First-principles data

Within GGA-PBEsol, orthorhombic Sc3NbMn4 in Pmmm, #47 is found to have an E_f of 0.07 eV atom⁻¹.

Within PBEsol+D3, trigonal Sr2Al2Te5 in P-3m1, #164 (remark: doubtful: it includes the strain energy of another functional's geometry) is found to have an E_f of -0.86 eV atom⁻¹.

rhombohedral HfTiCSi in R3m, #160 was studied in rev-vdW-DF2 (remark: doubtful: it includes the strain energy of another functional's geometry), where its E_f equals -0.78 eV atom⁻¹.

monoclinic Ga5AlN3P3 in Cm, #8 was studied in DFT-LDA (remark: doubtful: it includes the strain energy of another functional's geometry), where its E_f equals -0.58 eV atom⁻¹.

Within DFT-LDA, tetragonal UPd2Si2 in I4/mmm, #139 is found to have an E_f of -0.60 eV atom⁻¹.

Within GGA-PBEsol, Fe5Ge in P-3m1 is found to have an E_f of -0.11 eV atom⁻¹.

tetragonal CaAl2Te4 in P-42m, #111 was studied in mBEEF, where its E_f equals -0.84 eV atom⁻¹.

orthorhombic Ba4Ni in Fdd2, #43 was studied in r²SCAN, where its E_f equals 0.02 eV atom⁻¹.